First-principles data

Mn on Ca's site in SrCa8As6 (R-3) (site 18f at 0.0 0.34 0.78, in the growth that favours it most) was studied in r2SCAN+rVV10 with HSE06 band edges (remark: further charges may be stable), where its E_f(q = +3, E_F = E_VBM) equals 1.10 eV, its E_f(q = +2, E_F = E_VBM) equals 0.83 eV, its E_f(q = +1, E_F = E_VBM) equals 0.62 eV and its E_f(q = 0, E_F = E_VBM) equals 0.58 eV. Ti on Nb's site in scheelite LuNbO4 (I41/a) (in the growth that favours it most) was studied in r2SCAN with HSE06 band edges, where its E_f(q = -1, E_F = E_VBM) equals 2.64 eV. The fluorine interstitial (F_i) in polar orthorhombic HfO2 (#29) (at the chemical potential limit most favorable to the defect) was studied in r2SCAN with HSE06 band edges, where its E_f(q = +1, E_F = E_VBM) equals 0.98 eV. Within r2SCAN with HSE06 band edges, Ge on B's site in Pb2B2O5 (P1) (site 1a at 0.2 0.35 0.01, in the growth that favours it most) is found to have an E_f(q = +1, E_F = E_VBM) of -1.50 eV and an E_f(q = -1, E_F = E_VBM) of 4.66 eV. Barium incorporated on the potassium sublattice (BaK) in AgK2Sb3O9 (#201) (at the chemical potential limit most favorable to the defect) was studied in r2SCAN with HSE06 band edges (remark: further charges may be stable), where its E_f(q = +1, E_F = E_VBM) equals -0.56 eV. Within r2SCAN with HSE06 band edges, interstitial vanadium in scheelite-type VScO4 (#88) (at the chemical potential limit most favorable to the defect) (remark: further charges may be stable) is found to have an E_f(q = +5, E_F = E_VBM) of -9.21 eV and an E_f(q = +1, E_F = E_VBM) of -0.56 eV. Nickel incorporated on the lutetium sublattice (NiLu) in lutetium yttrium oxide LuY3O6 (#5) (2a site (0, 0, 0), most favorable growth conditions for the defect) was studied in r2SCAN with HSE06 band edges (remark: further charges may be stable), where its E_f(q = +3, E_F = E_VBM) equals -0.35 eV. Iron incorporated on the scandium sublattice (FeSc) in ScCa2SbO6 (#14) (at the chemical potential limit most favorable to the defect) was studied in r2SCAN with HSE06 band edges (remark: further charges may be stable), where its E_f(q = +1, E_F = E_VBM) equals -1.30 eV and its E_f(q = 0, E_F = E_VBM) equals 0.09 eV. Aluminum incorporated on the titanium sublattice (AlTi) in pre-perovskite TiPbO3 (at the chemical potential limit most favorable to the defect) was studied in r2SCAN with HSE06 band edges (remark: further charges may be stable), where its E_f(q = 0, E_F = E_VBM) equals 1.35 eV. Lithium on the niobium site (LiNb) in lithium niobium oxide Li3NbO4 (#13) (at the chemical potential limit most favorable to the defect) was studied in r2SCAN with HSE06 band edges, where its E_f(q = -3, E_F = E_VBM) equals 11.08 eV and its E_f(q = -4, E_F = E_VBM) equals 14.11 eV. Within r2SCAN with HSE06 band edges, Ho on La's site in La2YRhO6 (P21/c) (in the growth that favours it most) is found to have an E_f(q = 0, E_F = E_VBM) of 0.70 eV. Within r2SCAN with HSE06 band edges, gadolinium incorporated on the sodium sublattice (GdNa) in Na3AsS3 (#198) (4a site (0.82, 0.82, 0.82), most favorable growth conditions for the defect) (remark: further charges may be stable) is found to have an E_f(q = +2, E_F = E_VBM) of -1.28 eV and an E_f(q = +1, E_F = E_VBM) of 0.55 eV. Within r2SCAN+rVV10 with HSE06 band edges, oxygen incorporated on the nitrogen sublattice (ON) in ordered Ba1.5Sr1.5SbN (#194) (at the chemical potential limit most favorable to the defect) (remark: further charges may be stable) is found to have an E_f(q = +1, E_F = E_VBM) of -0.91 eV and an E_f(q = 0, E_F = E_VBM) of 0.43 eV. Within r2SCAN with HSE06 band edges, the copper interstitial (Cu_i) in coesite (SiO2) (#15) (at the chemical potential limit most favorable to the defect) (remark: further charges may be stable) is found to have an E_f(q = +3, E_F = E_VBM) of -1.38 eV. Chromium incorporated on the barium sublattice (CrBa) in hexagonal antiperovskite Ba3SbN (at the chemical potential limit most favorable to the defect) was studied in r2SCAN+rVV10 with HSE06 band edges (remark: further charges may be stable), where its E_f(q = +4, E_F = E_VBM) equals 1.56 eV, its E_f(q = +3, E_F = E_VBM) equals 0.95 eV, its E_f(q = +2, E_F = E_VBM) equals 0.70 eV, its E_f(q = +1, E_F = E_VBM) equals 1.21 eV and its E_f(q = 0, E_F = E_VBM) equals 1.99 eV. Scandium incorporated on the magnesium sublattice (ScMg) in copper magnesium oxide Cu2MgO4 (#88) (assuming phase equilibrium with the bulk decomposition products) was studied in r2SCAN with HSE06 band edges (remark: further charges may be stable), where its E_f(q = 0, E_F = E_VBM) equals 0.06 eV.